DFT results

- H-terminated Si(110) (apart from the reaction site), band of the umbrella of CH3 bonded to Si (one mode per cell) at the reacting site after the step SiH3CH3(g) → SiH2CH3* + H* (at two bonded surface atoms (bare Ge and bare Ge)), cell area 1.3 nm²: r2SCAN+rVV10 (remark: not checked against measurements; the product may have lower forms) infrared intensity (per cell, field normal to the surface) 3.6 km/mol
- Ge(100)-(2×1) with coadsorbed OH and H (one pair per dimer, all OH along one edge of the dimer row), band of the N-C stretch of CH3 bonded to N (mixed with the N-C stretch of CH2 bonded to C and N; the higher in wavenumber of 2 such; 3 modes per cell) at the reacting site after the step O-H* + Hf(NEtMe)4 → O-Hf(NEtMe)3* + HNEtMe, cell area 1.3 nm²: rev-vdW-DF2 (remark: not checked against measurements; the product may have lower forms) infrared intensity (per cell, field normal to the surface) 32 km/mol
- OH-terminated amorphous InGaZnO4 (6.9 OH nm⁻²), band of the bend of OH bonded to In and Zr (the 3rd highest in wavenumber of 3 such; one mode per cell) at the reacting site after the step O-ZrCl3* + H2O → O-ZrCl2(OH)* + HCl (earlier: ZrCl4 binds at O-H and loses Cl as HCl), cell area 1.2 nm²: rev-vdW-DF2 (remark: not checked against measurements; one small patch, and a learned potential made the glass; other bonds also changed, which the equation doesn't show; the product may have lower forms) infrared intensity (per cell, field normal to the surface) 9.4 km/mol
- α-cristobalite SiO2(101) with a single-silanol density of 4.9 nm⁻², band of the bend of OH bonded to Si (mixed with the Si-O stretch of OH bonded to Si; motion of the slab's own bonds; 2 modes per cell) at the reacting site before the step Ru(chd)(CO)3 → Ru(chd)(CO)2* + CO (chd = 1,3-cyclohexadiene), cell area 1.6 nm²: GGA-PBEsol (remark: not checked against measurements; rough, from few k-points) infrared intensity (per cell, summed over both in-plane directions) 220 km/mol
- hydroxylated α-Al2O3(0001), with 15.3 bridging OH per nm², band of the bend of OH bonded to two Al (mixed with the bend of OH bonded to two Al and Ru; the lower in wavenumber of 2 such; one mode per cell) at the reacting site after the step O-H* + Ru(EtCp)2 → O-Ru(EtCp)* + EtCpH, 1.4 nm² cell: r2SCAN+rVV10 (remark: not checked against measurements; the product may have lower forms; less sure, as it couples to atoms that were held) infrared intensity (per cell, field normal to the surface) 0.3 km/mol
- hydroxylated monoclinic HfO2(001), with 7.6 bridging OH per nm², band of the rock of CH3 bonded to Si (the 3rd highest in wavenumber of 3 such; one mode per cell) at the reacting site after the step O-H* + SiMe3(NMe2) → O-SiMe3* + HNMe2, 1.1 nm² cell: r2SCAN+rVV10 (remark: not checked against measurements; the product may have lower forms) infrared intensity (per cell, field normal to the surface) 0.2 km/mol
- β-Si3N4(0001) with 6.0 NH2/nm² and 6.0 NH/nm², band of the symmetric N-H stretch of NH2 bonded to Hf (the higher in wavenumber of 2 such; one mode per cell) at the reacting site before the step N-HfCl(NH2)2* + NH3 → N-Hf(NH2)3* + HCl (earlier: HfCl4 binds at N-H and loses Cl as HCl, then NH3 replaces the grafted group's Cl with NH2, releasing HCl (twice)), cell area 1.5 nm²: rev-vdW-DF2 (remark: not checked against measurements) infrared intensity (per cell, field normal to the surface) 1.7 km/mol
- Ir(111), with a quarter layer of O in fcc hollows (2×2), band of the C-H stretch of CH bonded to two C and Ru (the higher in wavenumber of 2 such; 8 modes per cell) at the reacting site after the step RuCp2 → C10H9Ru* + H* (RuCp2 dissociates at a C-H bond of a ring), 1.0 nm² cell: rev-vdW-DF2 (remark: not checked against measurements; the product may have lower forms) infrared intensity (per cell, field normal to the surface) 11 km/mol
- pristine W(110) slab, band of the umbrella of CH3 bonded to C (the higher in wavenumber of 2 such; one mode per cell) at the reacting site after the step Ru(dmbd)(CO)3 → Ru(dmbd)(CO)2* + CO* (dmbd = 2,3-dimethylbutadiene), cell area 1.1 nm²: GGA-PBEsol (remark: not checked against measurements; the product may have lower forms) infrared intensity (per cell, field normal to the surface) 0.1 km/mol
- bare Mo(110), band of the antisymmetric C-H stretch of CH3 bonded to Ga (2 modes per cell) at the reacting site after the step GaMe3 → GaMe2* + Me*, 1.1 nm² cell: GGA-PBEsol (remark: not checked against measurements; the product may have lower forms) infrared intensity (per cell, field normal to the surface) 0.1 km/mol
- sphalerite-type ZnS(110) with a 2:1 mix of molecular and dissociated (SH + H) H2S, totaling one molecule per surface Zn, band of the umbrella of CH3 bonded to Si (3 modes per cell) at the reacting site after the step S-H* + SiMe3(NMe2) → S-SiMe3* + HNMe2, cell area 1.2 nm²: GGA-PBEsol (remark: not checked against measurements; the product may have lower forms; rough, from few k-points) infrared intensity (per cell, summed over both in-plane directions) 46 km/mol
- bare GaAs(110), band of the torsion of CH3 bonded to N (one mode per cell) at the reacting site after the step SiMe3(NMe2) → SiMe3* + NMe2*, cell area 1.4 nm²: GGA-PBEsol (remark: not checked against measurements; the product may have lower forms) infrared intensity (per cell, field normal to the surface) 0.5 km/mol
- hexagonal La2O3(0001) hydroxylated to 10.0 OH groups per nm², band of the symmetric La-O stretch of OH bonded to Hf and two La (one mode per cell) at the reacting site after the step O-H* + O-HfCl3* → (O)2HfCl2* + HCl (earlier: HfCl4 binds at O-H and loses Cl as HCl), cell area 1.2 nm²: rev-vdW-DF2 (remark: not checked against measurements; one of several forms of this termination; the product may have lower forms; less sure, as it couples to atoms that were held) infrared intensity (per cell, field normal to the surface) 1.8 km/mol
- hydrogen-terminated Si-face 4H-SiC(0001) surface (one H on each surface Si), band of the Si-H stretch of SiH bonded to three C (4 modes per cell) at the reacting site after the step Si-H* + Hf(NMe2)4 → Si-Hf(NMe2)3* + HNMe2, cell area 1.0 nm²: rev-vdW-DF2 (remark: not checked against measurements; the product may have lower forms) infrared intensity (per cell, field normal to the surface) 77 km/mol
- pristine Ru(0001) slab, band of the umbrella of CH3 bonded to N (mixed with the antisymmetric deformation of CH3 bonded to N; 7 modes per cell) at the reacting site after the step Hf(NMe2)4 → Hf(NMe2)3* + NMe2*, cell area 1.0 nm²: r2SCAN+rVV10 (remark: not checked against measurements; the product may have lower forms) infrared intensity (per cell, field normal to the surface) 1.0 km/mol
- pristine Rh(111) slab, band of the symmetric Rh-O stretch of O bonded to C and three Rh (mixed with the skeletal bend at Rh bonded to O and 9 Rh; one mode per cell) at the reacting site before the step OMe* + H* → MeOH (earlier: MeOH dissociates at a bond to H), cell area 1.0 nm²: GGA-PBEsol (remark: not checked against measurements) infrared intensity (per cell, field normal to the surface) 0.7 km/mol